First-principles data

compound & space group & case & functional & remark & Fermi contact hyperfine constant of ⁷⁵As [MHz] & ⁷⁵As anisotropic HFCC (A∥ − A$_{iso}$)/2 [MHz] \\
\hline
zinc-blende GaAs & F-43m & As on Ga's site next to a vacancy of Ga, charge 0, spin 1/2, about C1 symmetry, nucleus: As with 4 As at 2.48 Å, part of the defect, 4.67 Å from the atom with the most spin & PBEsol on HSE06 geometries & probably depends on the cell's size; rough, as it's sensitive to the k-mesh; the isotropic part lacks core polarization; in a test radical the isotropic part was over 25% off the all-electron value & -3.73 & -0.03 \\